Calculations on a bilayer of WSiGeN4 (N-Ge-N-W-N-Si-N from the bottom) on MoSi2N4 midway between AbBcBbA BaAcAaB and AbBcBbA CbBaBbC stacking (site letters run upward, cations lowercase and anions uppercase, layers constrained to equal in-plane lattice constants) with LDA (remark: not checked against measurements) yield an energy relative to AbBcBbA BaAcAaB stacking of 32.06 meV per unit cell, an interlayer spacing between the facing atomic planes of 3.040 Å and an electrostatic potential step (vacuum above minus below) of 549.2 mV.